α-Al₂O₃, phosphorus substituting for oxygen, charge 0, spin 1/2, about C2 symmetry, nucleus: O with 4 Al at 1.81 to 2.12 Å, 2.79 Å from the atom with the most spin, mean of 2 alike by PBEsol on HSE06 geometries -> isotropic ¹⁷O hyperfine coupling a -5.59 MHz, axial ¹⁷O hyperfine coupling b (A∥ = a + 2b) -1.98 MHz, quadrupole coupling eQVzz/h of ¹⁷O 2.09 MHz, net spin on the atom (in its Voronoi cell) 0.011 electrons
product complex of the gas-phase reaction Ti(N(CH3)2)4 + cyclo[NHSiH2NHSiH2] → Ti(cyclo[NSiH2NHSiH2])(N(CH3)2)3 + HN(CH3)2, singlet; second reactant: a molecular model of a silazane ring of two Si; surface modeled: silicon nitride by ωB97X-D3(BJ) -> Ti-N distance (bond that the reaction breaks) 2.31 Å, Ti-N Mayer bond order (bond that the reaction breaks) 0.41, H-N distance (bond that the reaction breaks) 2.78 Å, H-N Mayer bond order (bond that the reaction breaks) 0.00, Ti-N distance (bond that the reaction forms) 1.86 Å, Ti-N Mayer bond order (bond that the reaction forms) 1.14